DFT results

With transition-state theory on optB88-vdW//r2SCAN+rVV10, we obtain for the reaction C2H5O* + H2O → EtOH + OH* at a full inhibitor layer of ethanol (bound by EtOH + OH* → C2H5O* + H2O; 3.4 per nm²) on amorphous SiO2 with 4.1×10¹⁴ OH/cm² (surface cell area 1.45 nm², p = 10 Pa) (remark: r2SCAN+rVV10 missed its lab check on layers' densities and losses; a lower path may exist; one patch of a glass that a learned potential made; the slab has a lower form) an Arrhenius Ea of the reaction from the adsorbed state at 250 °C of 1.47 eV, a decadic logarithm of the rate coefficient in s⁻¹ for reaction out of the adsorbed state at 250 °C of -1.3, a log10 of the reverse rate constant in s⁻¹ at 250 °C of -1.0 and a log10 of the reaction probability at 250 °C of -13.0.
Calculations on the reaction [C6H4S]H* + RuO4 → [C6H4S]ORuO2(OH)* at a full inhibitor layer of benzenethiol (bound by PhSH → C6H5S* + ½ H2; 5.4 per nm²) on bare Cu(111) surface (surface cell area 1.48 nm², p = 10 Pa) with transition-state theory on rev-vdW-DF2//r2SCAN+rVV10 (remark: not checked against measurements; the adsorbed precursor is ionized, so this holds only at about one per cell; with estimated vibrations) yield an Arrhenius Ea of the reaction from the adsorbed state at 250 °C of 0.85 eV and a decadic logarithm of the rate coefficient in s⁻¹ for reaction out of the adsorbed state at 250 °C of 3.4.
Calculations on the reaction N-H* + HfCl4 → N-HfCl3* + HCl at a full inhibitor layer of dichlorodimethylsilane (bound by SiMe2Cl2 + H* → SiC2H6Cl* + HCl; 2.6 per nm²) on amorphous Si3N4 film surface with NH2 and NH site densities of 4.3 and 4.3 nm⁻², respectively (surface cell area 1.16 nm², p = 10 Pa) with transition-state theory on r2SCAN+rVV10 (remark: not checked against measurements; its edge-sharing tetrahedra may be unusually reactive; one patch of a glass that a learned potential made; the slab has a lower form; with estimated vibrations) yield an Arrhenius Ea of the reaction from the adsorbed state at 250 °C of 1.37 eV, a log10 of the frequency factor for reaction of the adsorbed molecule in s⁻¹ at 250 °C of 13.1, a decadic logarithm of the rate coefficient in s⁻¹ for reaction out of the adsorbed state at 250 °C of 0.0, a log10 of the reverse rate constant in s⁻¹ at 250 °C of 4.2 and a log10 of the reaction probability at 250 °C of -12.9.
Calculations on the reaction [C6H6N]* + WF6 → F* + [C6H6N]WF5 at a full inhibitor layer of aniline (bound by aniline + OH* → C6H6N* + H2O; 4.5 per nm²), less one molecule per cell, on amorphous Al2O3 with 7.2×10¹⁴ OH/cm² (surface cell area 1.11 nm², p = 10 Pa) with transition-state theory on r2SCAN+rVV10 (remark: not checked against measurements; from a constrained structure, not a true saddle; one patch of a glass that a learned potential made; the slab has a lower form; with estimated vibrations) yield an Arrhenius Ea of the reaction from the adsorbed state at 400 °C of 1.54 eV, a log10 of the frequency factor for reaction of the adsorbed molecule in s⁻¹ at 400 °C of 13.3, a decadic logarithm of the rate coefficient in s⁻¹ for reaction out of the adsorbed state at 400 °C of 1.7 and a log10 of the reaction probability at 400 °C of -10.0.
With transition-state theory on optB88-vdW//r2SCAN+rVV10, we obtain for the reaction O-H* + Hf(NMe2)4 → O-Hf(NMe2)3* + HNMe2 (Hf(NMe2)4 = tetrakis(dimethylamido)hafnium) at a full inhibitor layer of trichloro(propyl)silane (bound by Si(nPr)Cl3 + H* → SiC3H7Cl2* + HCl; 2.5 per nm²) on amorphous HfO2 with 6.7 OH per nm² (1.19 nm² cell, gas at 10 Pa) (remark: not checked against measurements; a higher saddle may lie on the way; a surface atom is drawn up, over an unknown barrier; an unconfirmed saddle; one patch of a glass that a learned potential made; with estimated vibrations) an Arrhenius Ea of the reaction from the adsorbed state at 250 °C of 1.89 eV, a decadic logarithm of the rate coefficient in s⁻¹ for reaction out of the adsorbed state at 250 °C of -9.6 and a log10 of the reaction probability at 250 °C of -18.5.
Calculations on the reaction RuCp2 → C10H9Ru* + H* (by C-H scission; RuCp2 = bis(cyclopentadienyl)ruthenium) at a full inhibitor layer of trimethoxy(propyl)silane (bound by Si(nPr)(OMe)3 → SiC6H15O3* + ½ H2; 1.9 per nm²) on bare Ru(0001) (1.57 nm² cell, gas at 10 Pa) with transition-state theory on rev-vdW-DF2//r2SCAN+rVV10 (remark: not checked against measurements; the inhibitors move aside, over an unknown barrier; with estimated vibrations) yield an Arrhenius Ea of the reaction from the adsorbed state at 250 °C of 0.97 eV, a decadic logarithm of the rate coefficient in s⁻¹ for reaction out of the adsorbed state at 250 °C of 2.7, a log10 of the reverse rate constant in s⁻¹ at 250 °C of 7.3 and a log10 of the reaction probability at 250 °C of -8.7.
With transition-state theory on optB88-vdW//r2SCAN+rVV10, we obtain for the reaction Ru(EtCp)(NC4H4) → C11H12NRu* + H* (by C-H scission; Ru(EtCp)(NC4H4) = (ethylcyclopentadienyl)(pyrrolyl)ruthenium) on bare W(110) (1.13 nm² cell, gas at 10 Pa) (remark: r2SCAN+rVV10 missed its lab check on sticking probabilities; crowded by its periodic images; the adsorbed molecule has a nearly broken bond; with estimated vibrations) an Arrhenius Ea of the reaction from the adsorbed state at 250 °C of 1.21 eV and a decadic logarithm of the rate coefficient in s⁻¹ for reaction out of the adsorbed state at 250 °C of 1.4.
With transition-state theory on optB88-vdW//r2SCAN+rVV10, we obtain for the reaction RuCp2 → C10H9Ru* + H* (by C-H scission, on the surface's metal atoms; RuCp2 = bis(cyclopentadienyl)ruthenium) at a full inhibitor layer of ethanol (bound by EtOH → C2H5O* + ½ H2; 6.7 per nm²) on bare TiN(100) (1.78 nm² cell, gas at 10 Pa) (remark: not checked against measurements; from a constrained structure, not a true saddle; with estimated vibrations) an Arrhenius Ea of the reaction from the adsorbed state at 250 °C of 3.25 eV, a decadic logarithm of the rate coefficient in s⁻¹ for reaction out of the adsorbed state at 250 °C of -18.5 and a log10 of the reaction probability at 250 °C of -30.0.